Calculations on SnS-structured monolayer GeSe (at -2% strain along the armchair axis with the other axis held, in a form with no polar shift, on the polar form's lattice) with LDA (remark: not checked against measurements) yield an energy relative to the polar form of 11.19 meV per 4-atom cell.

With PBEsol, we obtain for SnS-structured SnS in the monolayer limit (in a form with no polar shift, on the polar form's lattice) (remark: not checked against measurements) an energy relative to the polar form of 2.20 meV per 4-atom cell.